Formula, Symmetry, Theory, Remark, Highest phonon wavenumber at q = 0 (without LO–TO splitting) [cm-1]
Bi2S2Te, R3m, PET-OMAD-S+D3(BJ) (machine-learned potential), without LO-TO splitting, 243
HfPdAgAl, F-43m, DFT-PBEsol, without LO-TO splitting, 227
Mg2Au3Bi, P4/mmm, DFT-PBEsol, without LO-TO splitting, 257
RbCdIrCl6, P312, MACE-MPA-0+D3(BJ) (machine-learned potential), without LO-TO splitting, 320
AuAgBiSe3, P2_1/m, PET-OMAD-S (machine-learned potential), without LO-TO splitting, 206
La2Ta2O5Se2, I4/mmm, MACE-MPA-0 (machine-learned potential), without LO-TO splitting, 585
CoCu7, P2_1/m, MACE-MPA-0 (machine-learned potential), without LO-TO splitting, 239
Nb2CoSi2, C2/m, MACE-MPA-0 (machine-learned potential), without LO-TO splitting, 468
ordered Cd0.8Hg0.2Se0.2Te0.8, Cm, DFT-PBEsol, without LO-TO splitting, 178
MnFe2Co2, Fmmm, MEAM (force field), without LO-TO splitting, 282
FeCo3Ni4, R3m, PET-OMat-S (machine-learned potential), without LO-TO splitting, 284
HfZrCoSi2, C2/m, PET-OMat-S (machine-learned potential), without LO-TO splitting, 414